First-principles data

amorphous oxide with a metal composition of In:Ga:Zn = 2:3:1, O atom (bonded to 2 In, 1 Ga and 1 Zn; 3.47 Å from the defect) at interstitial H (charge +1; as a hydroxyl; nearest metals In at 2.7 Å, In at 2.8 Å, In at 2.9 Å, In at 2.9 Å and In at 3.0 Å) by HSE06 on r²SCAN geometries (remark: such values missed their lab check; a learned potential made the glass) → C_Q(¹⁷O) -1.49 MHz
InGaZnO4 (amorphous, low density, 5.53 g/cm³), O atom (bonded to 3 Ga; 2.35 Å from the defect) at interstitial H (charge -1; as H on metal; nearest metals Ga at 1.5 Å, Ga at 2.5 Å, Zn at 2.8 Å, Ga at 3.3 Å and Ga at 3.4 Å) by r²SCAN (remark: such values missed their lab check; a learned potential made the glass; usually not the lowest form at this charge; includes a lasting rearrangement of the glass) → C_Q(¹⁷O) 6.33 MHz, EFG asymmetry parameter η 0.27
amorphous oxide with a metal composition of In:Ga:Zn = 1:3:2, O atom (bonded to 1 In, 2 Ga and 1 Zn; 3.13 Å from the defect) at interstitial H (charge -1; as H on metal; nearest metals Zn at 1.7 Å, Zn at 2.1 Å, Ga at 2.5 Å, In at 3.2 Å and Zn at 3.4 Å) by r²SCAN (remark: such values missed their lab check; a learned potential made the glass; usually not the lowest form at this charge) → C_Q(¹⁷O) -2.86 MHz, EFG asymmetry parameter η 0.69
amorphous oxide with a metal composition of In:Ga:Zn = 4:2:3, O atom (bonded to 3 In and 1 Ga; 3.17 Å from the defect) at interstitial H (charge -1; as H on metal; nearest metals In at 1.9 Å, In at 1.9 Å, Zn at 3.5 Å, Zn at 3.5 Å and In at 3.6 Å) by r²SCAN (remark: such values missed their lab check; a learned potential made the glass; usually not the lowest form at this charge; includes a lasting rearrangement of the glass) → C_Q(¹⁷O) -1.94 MHz, EFG asymmetry parameter η 0.41
Ga2O3 with an amorphous structure, O atom (bonded to 3 Ga; 3.10 Å from the defect) at an O vacancy (charge +2; the missing O was bonded to 3 Ga; nearest metals Ga at 2.1 Å, Ga at 2.1 Å, Ga at 2.3 Å, Ga at 2.7 Å and Ga at 3.1 Å) by r²SCAN (remark: such values missed their lab check; a learned potential made the glass) → C_Q(¹⁷O) 3.92 MHz, EFG asymmetry parameter η 0.55
amorphous oxide with a metal composition of In:Ga:Zn = 4:1:1, O atom (bonded to 2 In, 1 Ga and 1 Zn; 3.50 Å from the defect) at interstitial H (charge -1; as a hydroxyl; nearest metals In at 2.5 Å, Zn at 2.6 Å, In at 2.7 Å, In at 2.7 Å and In at 3.0 Å) by r²SCAN (remark: such values missed their lab check; a learned potential made the glass; it may ionize in a larger cell; metals trap two of the electrons, and in HSE06 such forms are almost never as stable as charge +1) → C_Q(¹⁷O) -2.13 MHz, EFG asymmetry parameter η 0.34
amorphous In2O3, O atom (bonded to 4 In at 2.11 to 2.28 Å), defect-free, quenched sample 2 by r²SCAN with semicore states (remark: such values missed their lab check; a learned potential made the glass) → C_Q(¹⁷O) 1.86 MHz
amorphous oxide with a metal composition of In:Ga:Zn = 1:2:1, O atom (bonded to 2 Ga and 1 Zn; 2.24 Å from the defect) at interstitial H (charge +1; as a hydroxyl; nearest metals Ga at 2.4 Å, Ga at 2.4 Å, Zn at 2.4 Å, Ga at 2.7 Å and Zn at 2.8 Å) by HSE06 on r²SCAN geometries (remark: such values missed their lab check; a learned potential made the glass) → C_Q(¹⁷O) 5.10 MHz
amorphous oxide with a metal composition of In:Ga:Zn = 1:1:2, O atom (bonded to 2 Ga and 1 Zn; 3.58 Å from the defect) at an O vacancy holding one H (charge +1; as H on metal; the missing O was bonded to 2 Ga and 1 Zn; nearest metals Ga at 1.8 Å, Ga at 2.1 Å, Ga at 3.2 Å, Zn at 3.4 Å and Zn at 3.4 Å) by HSE06 on r²SCAN geometries (remark: such values missed their lab check; a learned potential made the glass; includes a lasting rearrangement of the glass) → C_Q(¹⁷O) 6.97 MHz
amorphous oxide with a metal composition of In:Ga:Zn = 2:1:2, O atom (bonded to 2 In, 1 Ga and 1 Zn at 1.90 to 2.36 Å), quenched structure 3, no defects by r²SCAN with semicore states (remark: such values missed their lab check; a learned potential made the glass) → C_Q(¹⁷O) -3.71 MHz
amorphous oxide with a metal composition of In:Ga:Zn = 3:1:1, O atom (bonded to 4 In; 3.08 Å from the defect) at an O vacancy holding one H (charge +1; as H on metal; the missing O was bonded to 2 In, 1 Ga and 1 Zn; nearest metals Ga at 1.9 Å, In at 2.4 Å, In at 2.5 Å, Zn at 2.6 Å and In at 3.4 Å) by LAK on r²SCAN geometries (remark: such values missed their lab check; a learned potential made the glass) → C_Q(¹⁷O) -1.87 MHz
In-Zn-O in the amorphous phase (In:Zn at. ratio 1:2), O atom (bonded to 4 Zn; 3.15 Å from the defect) at an O vacancy (charge +2; the missing O was bonded to 1 In and 3 Zn; nearest metals In at 2.3 Å, Zn at 2.4 Å, Zn at 2.5 Å, Zn at 2.7 Å and Zn at 3.3 Å) by HSE06 on r²SCAN geometries (remark: such values missed their lab check; a learned potential made the glass) → C_Q(¹⁷O) -2.46 MHz
amorphous oxide with a metal composition of In:Ga:Zn = 1:1:4, O atom (bonded to 1 In and 3 Zn; 3.92 Å from the defect) at an O vacancy holding two H (charge +2; as one H on metal and a hydroxyl; the missing O was bonded to 1 Ga and 2 Zn; nearest metals Ga at 1.8 Å, Zn at 1.9 Å, Zn at 2.9 Å, Ga at 3.3 Å and Zn at 3.4 Å) by r²SCAN (remark: such values missed their lab check; a learned potential made the glass) → C_Q(¹⁷O) -2.96 MHz, EFG asymmetry parameter η 0.33
amorphous oxide with a metal composition of In:Ga:Zn = 1:3:6, O atom (bonded to 1 In, 1 Ga and 2 Zn at 1.97 to 2.27 Å), quenched structure 3, no defects by HSE06 on r²SCAN geometries (remark: such values missed their lab check; a learned potential made the glass) → C_Q(¹⁷O) 1.97 MHz
In-Ga-O in the amorphous phase (In:Ga at. ratio 1:2), O atom (bonded to 1 In and 2 Ga; to 3 Ga without the defect; 3.57 Å from the defect) at interstitial H (charge -1; as a hydroxyl; nearest metals Ga at 2.5 Å, In at 2.6 Å, Ga at 2.7 Å, In at 2.7 Å and In at 3.5 Å) by LAK on r²SCAN geometries (remark: such values missed their lab check; a learned potential made the glass; metals trap two of the electrons, and in HSE06 such forms are almost never as stable as charge +1; includes a lasting rearrangement of the glass) → C_Q(¹⁷O) 4.68 MHz
Ga-Zn-O in the amorphous phase (Ga:Zn at. ratio 1:2), O atom (bonded to 1 Ga and 2 Zn; 2.75 Å from the defect) at an O vacancy (charge 0; the missing O was bonded to 4 Zn; nearest metals Zn at 1.5 Å, Zn at 1.5 Å, Zn at 1.8 Å, Ga at 2.9 Å and Zn at 3.0 Å) by r²SCAN (remark: such values missed their lab check; a learned potential made the glass) → C_Q(¹⁷O) 4.89 MHz, EFG asymmetry parameter η 0.62